{"compound": "NbSe2", "space_group": "#194", "system": "Ta atom occupying a Nb lattice site (site 1 of 2), substitution level 1/12", "method": "HSE06+D3(BJ)", "density of electronic states g(E) within roughly 0.4 eV on either side of the Fermi level [states/eV per atom]": 0.475}
{"compound": "Sc4PtAu2Zn", "space_group": "R-3m", "system": "Ga substituting for Pt, 1 in 4", "method": "LDA", "density of electronic states g(E) within roughly 0.4 eV on either side of the Fermi level [states/eV per atom]": 0.809}
{"compound": "Pt7CaSb2P2", "space_group": "#139", "system": "neutral vacancy on the Sb sublattice, simulation box of 24 atoms", "method": "r2SCAN", "remark": "doubtful: the average over energy may be far from the value at the Fermi level itself, and can even change the other way", "density of electronic states g(E) within roughly 0.4 eV on either side of the Fermi level [states/eV per atom]": 0.346}
{"compound": "Sc2Hf2Ir3", "space_group": "C2/m", "method": "r2SCAN", "density of electronic states g(E) within roughly 0.4 eV on either side of the Fermi level [states/eV per atom]": 0.344}
{"compound": "Al3RhMg3Si2", "space_group": "#157", "method": "HSE06", "density of electronic states g(E) within roughly 0.4 eV on either side of the Fermi level [states/eV per atom]": 0.293}
{"compound": "Al3Co4Ta", "space_group": "#139", "method": "r2SCAN+rVV10", "density of electronic states g(E) within roughly 0.4 eV on either side of the Fermi level [states/eV per atom]": 0.335, "spin polarization ratio near the Fermi energy [%]": 43.97, "largest atomic spin magnetic moment [μ_B]": 0.759}
{"compound": "V3ZrC4", "space_group": "#166", "method": "PBEsol", "density of electronic states g(E) within roughly 0.4 eV on either side of the Fermi level [states/eV per atom]": 0.472}
{"compound": "GaPtLaN", "space_group": "#129", "system": "neutral vacancy on the Pt sublattice, simulation box of 32 atoms", "method": "r2SCAN", "density of electronic states g(E) within roughly 0.4 eV on either side of the Fermi level [states/eV per atom]": 0.325}